{"compound": "V₃Se₂Te₄", "space_group": "P3m1", "system": "cell parameters taken from Mo₃Se₂Te₄", "method": "r²SCAN+D3(BJ)", "mean distance to the nearest neighbour [Å]": 2.625, "mean distance from the V site to its 6 nearest neighbours [Å]": 2.625}
{"compound": "alpha-nitrogen (N)", "system": "+2.25% shear, axes [001] and [110]", "method": "rev-vdW-DF2", "mean distance to the nearest neighbour [Å]": 1.111, "shortest distance from N to its first shell of neighbours [Å]": 1.111, "longest distance from N to its first shell of neighbours [Å]": 1.111}
{"compound": "SrCuO₆I", "space_group": "P-31c", "system": "under biaxial strain of -3% in the (0001) plane, other dimensions fixed", "method": "r2SCAN", "mean distance to the nearest neighbour [Å]": 1.940, "shortest distance from Sr to its first shell of neighbours [Å]": 2.470, "longest distance from Sr to its first shell of neighbours [Å]": 2.470}
{"compound": "D022 NbPd₃", "system": "under biaxial strain of +2.4% in the (001) plane, other dimensions fixed", "method": "r2SCAN", "mean distance to the nearest neighbour [Å]": 2.827, "shortest distance from Nb to its first shell of neighbours [Å]": 2.827, "longest distance from Nb to its first shell of neighbours [Å]": 2.833}
{"compound": "MoCu5", "space_group": "Cmmm", "system": "on the lattice of MoIr5", "method": "r2SCAN", "mean distance to the nearest neighbour [Å]": 2.720, "mean distance from the Cu site to its 12 nearest neighbours [Å]": 2.736}
{"compound": "BaSbO₃", "space_group": "C2/m", "system": "cell parameters taken from BaBiO₃", "method": "HSE06", "mean distance to the nearest neighbour [Å]": 2.245, "mean distance from the Sb site to its 6 nearest neighbours [Å]": 2.180}
{"compound": "In₇GaSb₈", "space_group": "P-4m2", "system": "under uniaxial strain of +1.6% in the [110] direction, other dimensions fixed", "method": "r2SCAN", "mean distance to the nearest neighbour [Å]": 2.826, "shortest distance from Ga to its first shell of neighbours [Å]": 2.734, "longest distance from Ga to its first shell of neighbours [Å]": 2.734}
{"compound": "SnPt₂SSe₅", "space_group": "P3m1", "system": "under biaxial strain of +3% in the (0001) plane, other dimensions fixed", "method": "r²SCAN+D3(BJ)", "mean distance to the nearest neighbour [Å]": 2.582, "shortest distance from Sn to its first shell of neighbours [Å]": 2.634, "longest distance from Sn to its first shell of neighbours [Å]": 2.718}
{"compound": "WO₂ (tungsten dioxide)", "space_group": "Pbcn", "system": "cell parameters taken from SnO₂", "method": "r2SCAN", "mean distance to the nearest neighbour [Å]": 2.031, "mean distance from the W site to its 6 nearest neighbours [Å]": 2.077}
{"compound": "Ag6AlSn3", "space_group": "Cm", "system": "on the lattice of Ag6AlGa3", "method": "PBEsol", "mean distance to the nearest neighbour [Å]": 2.741, "mean distance from the Sn site to its 12 nearest neighbours [Å]": 2.896}
{"compound": "Ta₅W₄Mo", "space_group": "P4/mmm", "system": "under uniaxial strain of +3% in the [110] direction, other dimensions fixed", "method": "r2SCAN", "mean distance to the nearest neighbour [Å]": 2.790, "shortest distance from W to its first shell of neighbours [Å]": 2.790, "longest distance from W to its first shell of neighbours [Å]": 2.852}
{"compound": "FrCsMnF5", "space_group": "Pmmm", "system": "on the lattice of FrRbMnF5", "method": "HSE06", "mean distance to the nearest neighbour [Å]": 2.204, "mean distance from the Cs site to its 10 nearest neighbours [Å]": 3.048}
{"compound": "TiPt₄S₄Se₆", "space_group": "P3m1", "system": "+2.25% shear, axes [1-100] and [0001]", "method": "r²SCAN+D3(BJ)", "mean distance to the nearest neighbour [Å]": 2.463, "shortest distance from S to its first shell of neighbours [Å]": 2.402, "longest distance from S to its first shell of neighbours [Å]": 2.448}
{"compound": "Au6InSn", "space_group": "Cmmm", "system": "+0.75% shear strain between [100] and [010]", "method": "r2SCAN", "mean distance to the nearest neighbour [Å]": 2.802, "shortest distance from Sn to its first shell of neighbours [Å]": 2.837, "longest distance from Sn to its first shell of neighbours [Å]": 2.998}
{"compound": "CsUTiTe₅", "space_group": "Pmma", "system": "under biaxial strain of +2.4% in the (001) plane, other dimensions fixed", "method": "PBEsol", "mean distance to the nearest neighbour [Å]": 3.035, "shortest distance from Ti to its first shell of neighbours [Å]": 2.778, "longest distance from Ti to its first shell of neighbours [Å]": 3.106}
{"compound": "Hf₃O₅", "space_group": "C2/c", "system": "cell parameters taken from Ti₃O₅", "method": "r2SCAN", "mean distance to the nearest neighbour [Å]": 1.975, "mean distance from the Hf site to its 6 nearest neighbours [Å]": 2.056}